compound	symmetry	method	enthalpy of formation [eV per atom]	observed
LuCoC	P4/mmm	r²SCAN	-0.3	-
WO2	Pmna	r2SCAN+U	-1.8	WO2 (P21/c): formation enthalpy = -589.5 kJ/mol (298.15 K)
NiBBi	P-1	r2SCAN+rVV10	-0.1	-
MgNb2N4	Fd-3m	r²SCAN	-1.1	-
CdMoTe2	Cm	r2SCAN+rVV10	-0.3	-
Co2Zr2TaN5	Cm	r²SCAN	-1.1	-
CoZn2In	P-421m	r²SCAN	0.0	-
Ba4TiIr2O12	P63mc	r²SCAN	-2.3	-
Zr4W2Re7	R-3m	r²SCAN	-0.3	-
GdSc3O6	Pc	r²SCAN	-3.8	-
CuHgPo2	R-3m	r2SCAN+rVV10	0.1	-
MgNi15Ge4	P4/mmm	r²SCAN	-0.2	-